First-principles data

At the r²SCAN+U shifted to the HSE06 gap level, CoInGa2O6 (space group C2/c) shows an onset of direct absorption at 1 per μm of 3.26 eV, a calculated onset above band gap of 0.08 eV, an onset of direct absorption at 10 per μm of 3.33 eV, a direct absorption at 589 nm of 0.00 per μm and an efficiency of an ideal solar cell 0.5 μm thick by direct absorption of 2.5 %.

At the r²SCAN+rVV10 shifted to the HSE06 gap level, C12H13ClO (space group Cc) shows an onset of direct absorption at 1 per μm of 3.80 eV, a calculated onset above band gap of 0.00 eV, an onset of direct absorption at 10 per μm of 3.85 eV, a direct absorption at 589 nm of 0.00 per μm and an efficiency of an ideal solar cell 0.5 μm thick by direct absorption of 0.2 %.